Computed values

amorphous SiO2 surface with an OH density of 4.1 nm⁻², tris(acetylacetonato)ruthenium adsorbed on a full inhibitor layer of bis(dimethylamino)dimethylsilane (bound by SiMe2(NMe2)2 + H* → SiC4H12N* + C2H7N; 2.1 per nm²), less one molecule per cell,, 1.45 nm² slab cell, gas phase at 10 Pa by transition-state theory on rev-vdW-DF2//r²SCAN+rVV10 (remark: not checked against measurements; one patch of a glass that a learned potential made; the reference layer relaxed to a lower form; the slab has a lower form; with estimated vibrations) => log10 of the equilibrium fractional coverage by the intact molecule at 250 °C, ignoring reactions -5.8